Simulation summary

## α-cristobalite SiO2(101) slab bearing 4.9 single silanols (≡Si-OH) per square nanometer of surface, band of the B-O stretch of O bonded to B and Hf (mixed with the B-O stretch of OH bonded to B and Hf; B-O stretch of O bonded to B and Si; one mode per cell) at the reacting site after the step B-O-H* + HfCl4 → B-O-HfCl3* + HCl (earlier: BCl3 binds at O-H and loses Cl as HCl, then H2O replaces the grafted group's Cl with OH, releasing HCl (twice)), 1.6 nm² cell
rev-vdW-DF2 results
remark: not checked against measurements; the product may have lower forms
infrared intensity (per cell, field normal to the surface): 54 km/mol